{"compound": "Hf5SiN8", "space_group": "#166", "method": "HSE06@PBE", "theoretical bandgap [eV]": 2.24}
{"compound": "rock-salt AgCl", "space_group": "Fm-3m", "system": "+2.4% biaxial strain in the (111) plane", "lab value": "unstrained AgCl (Fm-3m): band gap 3.25 eV (indirect)", "method": "B3LYP", "theoretical bandgap [eV]": 2.67}
{"compound": "SnGeSi2O8", "space_group": "P2/m", "system": "-1.2% biaxial strain in the (001) plane", "method": "HSE06@PBE", "theoretical bandgap [eV]": 4.21}
{"compound": "CdZrO3", "space_group": "#161", "system": "-3% uniaxial strain along [1-100]", "method": "optB88-vdW", "theoretical bandgap [eV]": 2.72}